formula & theory & E_bind [meV/Å²] & interlayer distance d [Å] & interface dipole potential step [eV] \\
\hline
In2Se3-tet on ZrS3 & r2SCAN+rVV10 & 13.8 & 3.44 & 0.00427 \\